Calculated properties

| formula | space group | method | result |
|---|---|---|---|
| intermetallic Zr4FeCo | No. 97 | r²SCAN | closest Zr–Co contact distance 2.72 Å; closest Zr–Fe contact distance 2.72 Å |
| intermetallic Sc3HfNi2 | No. 26 | r²SCAN | L* (CIELAB colour) 76; CIE a* -1; CIELAB b* (+ yellow, − blue) 5; C* 5 |
| FeAl2O4 (iron aluminum oxide) | No. 74 | r²SCAN+U | electron effective mass along the c axis 0.39 m0; conduction-band effective mass along b 0.41 m0; electron effective mass along a 0.42 m0 |
| Pt2IrTe6 (platinum iridium telluride) | No. 162 | r²SCAN+rVV10 | electric field gradient Vzz at Te -13.8 ×10²¹ V/m²; EFG asymmetry (Te) 0.10 |